Simulation summary

## bare Ru(0001) versus amorphous HfO2 with 6.7 OH per nm², initial uptake of (cyclopentadienyl)tris(dimethylamido)hafnium after the inhibitor acetylacetone (enol) (100 Pa; a full layer wherever it stays), precursor at 10 Pa
transition-state theory on r2SCAN+rVV10 (no better than guessing on published processes) results
remark: this method missed its lab check on sticking probabilities; first steps on ideal surfaces, not a film's selectivity; one patch of a glass that a learned potential made; the limits are for a further step that takes 1 s or no time; this approach missed its lab check on selectivity; uptake on HfO2 is rough
lower bound on log10 of the ratio of uptake rates, Ru(0001) to HfO$_2$, at 250 °C: 18.9
lower bound on log10 of the ratio of uptake rates, Ru(0001) to HfO$_2$, at 350 °C: 15.9
upper limit of the common logarithm of the uptake rate on Ru(0001) divided by that on HfO$_2$, 250 °C: 20.5
upper limit of the common logarithm of the uptake rate on Ru(0001) divided by that on HfO$_2$, 350 °C: 17.3